With DFT (r2SCAN), we obtain for the (Si_Hf–Al_Hf) defect complex in o-HfO2 [No. 29] (charge -1, C1 symmetry, atom: the defect's Si, with 4 O as neighbours) an on-site force constant (stiffest axis, with all other atoms held) of 43.7 eV/Å², an on-site force constant (middle axis, with all other atoms held) of 39.9 eV/Å² and an on-site force constant (softest axis, with all other atoms held) of 30.7 eV/Å².
With DFT (r2SCAN), we obtain for the (N_B–Al_B) defect complex in h-BN (at the measured lattice, charge +2, C1 symmetry, atom: the defect's N, with 3 N as neighbours) an on-site force constant (stiffest axis, with all other atoms held) of 69.7 eV/Å², an on-site force constant (middle axis, with all other atoms held) of 57.7 eV/Å² and an on-site force constant (softest axis, with all other atoms held) of 19.3 eV/Å².